Calculations on Tl3W2Cl9 (P6_3/mmc, no. 194) with r²SCAN+U+rVV10 yield a sizes of spin moments (with spin-orbit coupling, W) of 1.73 μB.
With r²SCAN+U+rVV10, we obtain for Rb3TlMn2Br9 (P-3m1, no. 164) a sizes of spin moments (with spin-orbit coupling, Tl) of 0.17 μB and a sizes of spin moments (with spin-orbit coupling, Mn) of 4.43 μB.
With r²SCAN+U, we obtain for Ba3NiSb2O9 (P63/mmc) a sizes of spin moments (with spin-orbit coupling, Ni) of 1.73 μB.
With r2SCAN, we obtain for U2IrC2 (I4/mmm) a sizes of spin moments (with spin-orbit coupling, U) of 1.01 μB, a sizes of spin moments (with spin-orbit coupling, Ir) of 0.18 μB and a net spin moment (with spin-orbit coupling) of 2.41 μB per formula unit.
Calculations on Mg2Ni2Ta2O9 (P-3c1) with r²SCAN+U yield a sizes of spin moments (with spin-orbit coupling, Ni) of 1.71 μB.
With r2SCAN, we obtain for CrAu4 (I4/m, no. 87) a sizes of spin moments (with spin-orbit coupling, Cr) of 3.76 μB.
Calculations on ScWO4 (Cmmm, no. 65) with r²SCAN+U yield a sizes of spin moments (with spin-orbit coupling, W) of 0.44 μB.
With r2SCAN, we obtain for Cr3Pt (Pm-3n, no. 223) a sizes of spin moments (with spin-orbit coupling, Cr) of 2.63 μB.
Calculations on CaIr2O6 (P-31m, no. 162) with r2SCAN yield a sizes of spin moments (with spin-orbit coupling, Ir) of 0.62 μB.
With r2SCAN, we obtain for Ba2MnReO6 (Fm-3m) a sizes of spin moments (with spin-orbit coupling, Mn) of 4.11 μB, a sizes of spin moments (with spin-orbit coupling, Re) of 0.36 μB and a net spin moment (with spin-orbit coupling) of 4.02 μB per formula unit.
Calculations on triclinic cupric tungstate (P-1, no. 2) with r2SCAN yield a sizes of spin moments (with spin-orbit coupling, Cu) of 0.68 μB.
Calculations on TlCaCo2Cl8 (P-1) with r²SCAN+U+rVV10 yield a sizes of spin moments (with spin-orbit coupling, Co) of 2.68 μB.